We ran r2SCAN on an O atom (bonded to 2 Ga and 1 Zn; to 1 In, 2 Ga and 1 Zn without the defect; 3.10 Å from the defect) at interstitial H (charge -1; as a hydroxyl; nearest metals Ga at 2.4 Å, Zn at 2.5 Å, In at 3.1 Å, Ga at 3.4 Å and Zn at 3.7 Å) in amorphous oxide with a metal composition of In:Ga:Zn = 1:3:2 (remark: not checked against measurements; a learned potential made the glass; it may ionize in a larger cell; metals trap two of the electrons, and in HSE06 such forms are almost never as stable as charge +1; without the cell's charged background, about 0.2 eV higher per unit of positive charge; with the core hole its sign may differ) and found that its O 1s BE shift (initial state only) vs. mean O BE of the defect-free film is -0.42 eV and its O 1s BE shift (initial state only, same atom, defective minus pristine) is -0.38 eV.